Simulation summary

Compound, System, Functional, Remark, Result
"InGaZnO4 (amorphous, low density, 5.53 g/cm³)", "Ga atom (neighbours O at 1.85, 1.86, 1.89 and 2.10 Å; nearest metal Ga at 2.86 Å; 1.85 Å from the defect) with the most spin in its sphere at an O vacancy (charge +1; the missing O was bonded to 1 In, 1 Ga and 2 Zn; nearest metals Ga at 1.8 Å, Zn at 2.0 Å, In at 2.3 Å, Zn at 2.6 Å and Ga at 3.5 Å)", HSE06 on r2SCAN geometries, a learned potential made the glass; this form is never the stable one in HSE06, s-projected atomic spin population (PAW sphere) 0.044 electrons; α minus β p-electron population in the atom's PAW sphere 0.043 electrons; on-site d spin population (PAW sphere) 0.010 electrons
amorphous oxide with a metal composition of In:Ga:Zn = 1:1:2, "O atom (neighbours Zn at 1.95 Å (which has 4 O), Zn at 1.98 Å (4 O), Zn at 1.98 Å (4 O), In at 2.24 Å (4 O); 3.75 Å from the defect) at an O vacancy (charge +1; the missing O was bonded to 2 In and 1 Ga; nearest metals In at 2.1 Å, Ga at 2.5 Å, In at 2.6 Å, Zn at 3.1 Å and In at 4.0 Å)", HSE06 on r2SCAN geometries, a learned potential made the glass; this form is never the stable one in HSE06, s-projected atomic spin population (PAW sphere) 0.008 electrons; α minus β p-electron population in the atom's PAW sphere 0.070 electrons
amorphous In-Ga-Zn oxide (In:Ga:Zn = 1:1:4), "H atom (neighbours Zn at 1.76 Å (which has 4 O), Zn at 1.88 Å (5 O); nearest O at 2.26 and 2.57 Å) at interstitial H (charge 0; as H on metal; nearest metals Zn at 1.8 Å, Zn at 1.9 Å, Zn at 2.9 Å, Zn at 2.9 Å and Ga at 3.2 Å)", DFT (r2SCAN), a learned potential made the glass; this form is never the stable one in HSE06, s-projected atomic spin population (PAW sphere) 0.209 electrons
amorphous Ga-Zn oxide (Ga:Zn = 5:1), "O atom (neighbours Ga at 1.83 Å (which has 4 O), Ga at 1.87 Å (4 O), Zn at 2.01 Å (4 O); H at 2.13 Å; 2.13 Å from the defect) at interstitial H (charge 0; as H on metal; nearest metals Zn at 1.9 Å, Ga at 1.9 Å, Ga at 2.2 Å, Ga at 2.9 Å and Zn at 2.9 Å)", LAK on r2SCAN geometries, a learned potential made the glass; this form is never the stable one in HSE06, s-projected atomic spin population (PAW sphere) 0.006 electrons; α minus β p-electron population in the atom's PAW sphere 0.106 electrons
amorphous oxide with a metal composition of In:Ga:Zn = 2:1:1, "O atom (neighbours Ga at 1.86 Å (which has 5 O), Ga at 1.93 Å (5 O), In at 2.16 Å (4 O); 3.34 Å from the defect) at an O vacancy (charge +1; the missing O was bonded to 2 In and 1 Ga; nearest metals In at 1.9 Å, Ga at 2.2 Å, In at 2.2 Å, Zn at 3.8 Å and In at 3.9 Å)", DFT (r2SCAN), a learned potential made the glass; this form is never the stable one in HSE06, s-projected atomic spin population (PAW sphere) 0.003 electrons; α minus β p-electron population in the atom's PAW sphere 0.047 electrons
amorphous oxide with a metal composition of In:Ga:Zn = 1:2:1, "Ga atom (neighbours O at 1.78, 1.79 and 1.89 Å; nearest metal Zn at 2.73 Å; 1.83 Å from the defect) at an O vacancy holding one H (charge 0; as H on metal; the missing O was bonded to 1 In and 2 Ga; nearest metals In at 1.5 Å, Ga at 1.8 Å, Zn at 2.3 Å, Ga at 2.8 Å and Zn at 3.7 Å)", DFT (r2SCAN), a learned potential made the glass; this form is never the stable one in HSE06, s-projected atomic spin population (PAW sphere) 0.025 electrons; α minus β p-electron population in the atom's PAW sphere 0.063 electrons; on-site d spin population (PAW sphere) 0.017 electrons
amorphous oxide with a metal composition of In:Ga:Zn = 1:3:6, "O atom (neighbours Ga at 1.85 Å (which has 4 O), Ga at 1.86 Å (3 O), Zn at 2.07 Å (5 O); 3.06 Å from the defect) at an O vacancy (charge +1; the missing O was bonded to 2 Ga and 1 Zn; nearest metals Ga at 1.1 Å, Ga at 2.1 Å, Zn at 2.4 Å, Zn at 3.1 Å and Zn at 3.6 Å)", DFT (r2SCAN), a learned potential made the glass; this form is never the stable one in HSE06, s-projected atomic spin population (PAW sphere) 0.004 electrons; α minus β p-electron population in the atom's PAW sphere 0.081 electrons
amorphous oxide with a metal composition of In:Ga:Zn = 3:1:1, "In atom (neighbours O at 2.07, 2.12 and 2.15 Å; nearest metal Ga at 3.15 Å; 1.52 Å from the defect) with the most spin in its sphere at an O vacancy (charge +1; the missing O was bonded to 2 In and 1 Zn; nearest metals In at 1.5 Å, In at 2.5 Å, Zn at 2.7 Å, Ga at 3.2 Å and In at 3.5 Å)", DFT (r2SCAN), a learned potential made the glass; this form is never the stable one in HSE06, s-projected atomic spin population (PAW sphere) 0.200 electrons; α minus β p-electron population in the atom's PAW sphere 0.105 electrons; on-site d spin population (PAW sphere) -0.007 electrons
amorphous Ga-Zn oxide (Ga:Zn = 2:1), "Ga atom (neighbours O at 1.82, 1.88 and 1.94 Å; nearest metal Ga at 2.98 Å; 1.71 Å from the defect) with the most spin in its sphere at an O vacancy holding one H (charge 0; as H on metal; the missing O was bonded to 3 Ga; nearest metals Ga at 1.7 Å, Ga at 1.7 Å, Ga at 2.0 Å, Ga at 3.3 Å and Zn at 3.4 Å)", DFT (r2SCAN), a learned potential made the glass; this form is never the stable one in HSE06, s-projected atomic spin population (PAW sphere) 0.155 electrons; α minus β p-electron population in the atom's PAW sphere 0.119 electrons; on-site d spin population (PAW sphere) 0.002 electrons
amorphous oxide with a metal composition of In:Ga:Zn = 3:2:1, "O atom (neighbours Ga at 1.83 Å (which has 2 O), Ga at 1.90 Å (4 O), In at 2.12 Å (5 O); 2.72 Å from the defect) at an O vacancy holding one H (charge 0; as H on metal; the missing O was bonded to 2 In and 1 Ga; nearest metals Ga at 1.9 Å, In at 2.0 Å, In at 2.3 Å, Ga at 3.3 Å and Zn at 3.4 Å)", LAK on r2SCAN geometries, a learned potential made the glass; it may ionize in a larger cell; this form is never the stable one in HSE06, s-projected atomic spin population (PAW sphere) 0.005 electrons; α minus β p-electron population in the atom's PAW sphere 0.041 electrons
amorphous oxide with a metal composition of In:Ga:Zn = 10:1:1, "In atom (neighbours O at 2.10, 2.11, 2.12, 2.20, 2.30 and 2.39 Å; nearest metal In at 3.15 Å; 5.21 Å from the defect) at an O vacancy (charge +1; the missing O was bonded to 3 In; nearest metals In at 1.7 Å, In at 2.1 Å, In at 2.7 Å, In at 3.0 Å and In at 3.5 Å)", HSE06 on r2SCAN geometries, a learned potential made the glass; the structure isn't a minimum in HSE06; this form is never the stable one in HSE06, s-projected atomic spin population (PAW sphere) 0.002 electrons; α minus β p-electron population in the atom's PAW sphere 0.002 electrons; on-site d spin population (PAW sphere) 0.001 electrons
amorphous GaZnO_x (Ga/Zn = 1/2), "Ga atom (neighbours O at 1.83, 1.87 and 1.88 Å; H at 1.65 Å; nearest metal Zn at 2.83 Å; 1.65 Å from the defect) at an O vacancy holding one H (charge 0; as H on metal; the missing O was bonded to 1 Ga and 3 Zn; nearest metals Ga at 1.8 Å, Zn at 2.1 Å, Zn at 2.2 Å, Zn at 3.0 Å and Ga at 3.3 Å)", LAK on r2SCAN geometries, a learned potential made the glass; this form is never the stable one in HSE06, s-projected atomic spin population (PAW sphere) 0.004 electrons; α minus β p-electron population in the atom's PAW sphere 0.006 electrons; on-site d spin population (PAW sphere) 0.001 electrons